Task: estimate the r²SCAN result for Hf₃Rh intermetallic (P4/mmm).
Answer: interstitial electron count per f.u. 0.13

Task: estimate the r²SCAN result for HfCu₃Zn intermetallic (P2₁/m).
Answer: maximum ρλ over the transport axes 26.7 ×10⁻¹⁶ Ω m²

Q: What does r²SCAN give for LaSc2Ni9 (R-3m)?
A: The ⟨V_Bader⟩(La) is 18.8 Å³, the ⟨V_Bader⟩(Sc) is 10.7 Å³ and the ⟨V_Bader⟩(Ni) is 13.7 Å³.

Task: estimate the r²SCAN+U result for Li₃Ni(AsO₄)(CO₃) (P2₁/m).
Answer: spacing between the uppermost valence band and the next one of like spin 0.00 eV

Task: estimate the r²SCAN result for YMgNi₂Ga₂ intermetallic (P-3m1).
Answer: n(Y 4d) per atom summed over filled states 2.0, centroid of the occupied Y 4d PDOS (E_F = 0) -2.23 eV, n(Ni 3d) per atom summed over filled states 8.9, centroid of the occupied Ni 3d PDOS (E_F = 0) -1.82 eV, n(Ga 4s) per atom summed over filled states 1.3 and centroid of the occupied Ga 4s PDOS (E_F = 0) -6.78 eV

Task: estimate the r²SCAN+U shifted to the HSE06 gap result for hulsite (Fe₃O₂(BO₃)).
Answer: refractive index n along [100] at λ = 589 nm 1.57, index of refraction at 589 nm for light polarized perpendicular to the ab-plane 2.15 and refractive index for 589 nm light polarised parallel to the b-axis 2.17

Task: estimate the r²SCAN result for Na₂MgRhO₄ (sodium magnesium rhodium oxide) (P2/m).
Answer: zz component of the Mg electric-field-gradient tensor in its principal axis system 0.89 ×10²¹ V/m², Mg quadrupolar asymmetry parameter η_Q 0.77, unsigned quadrupole coupling constant (QCC) of Mg 4.28 MHz, highest Mg NQR frequency 1.18 MHz, zz component of the Rh electric-field-gradient tensor in its principal axis system -5.98 ×10²¹ V/m² and Rh quadrupolar asymmetry parameter η_Q 0.81

Q: What does r²SCAN give for Fe₅Ge (iron germanide) (P-3m1)?
A: The bulk modulus K is 165 GPa.